* a free-standing (101) film of 8 cation layers cut from polar orthorhombic (Pca21) HfO2, polar axis c, with 1 × (OH⁻ added on the positive face and H⁺ added on the negative face) per 36 Å² cell: HSE06 on r²SCAN+rVV10 geometries (remark: this method missed its lab check; sensitive to the arrangement of H; the k-mesh can miss a band edge) bulk-referenced ionization potential of the positively polarized surface 7.08 eV, E_vac − E_VBM(bulk) at the negative polar surface 6.80 eV
* unsupported 4-cation-layer (111) slab cleaved from ferroelectric o-ZrO2 (Pca21), polar axis ∥ c, H2O adsorbed on both sides (4 per side per 46 Å² cell), the positive side losing 1 H⁺ per cell to the negative side: r²SCAN+rVV10 (remark: the same calculation in HSE06 missed its lab check; some molecules are loosely bound and turn easily; sensitive to the arrangement of H; the k-mesh can miss a band edge) bulk-referenced ionization potential of the positively polarized surface 6.28 eV, E_vac − E_VBM(bulk) at the negative polar surface 5.48 eV
* a free-standing (001) film of 6 cation layers cut from tetragonal (P42/nmc) Hf0.5Zr0.5O2, indexed on a 3.6 × 3.6 × 5.2 Å cell, Hf and Zr in alternate planes, with 1 × (O replaced by NH) on each face per 26 Å² cell: HSE06 on r²SCAN+rVV10 geometries (remark: this method missed its lab check; sensitive to the arrangement of H; the k-mesh can miss a band edge) bulk-referenced ionization potential (average of the two surfaces) 7.94 eV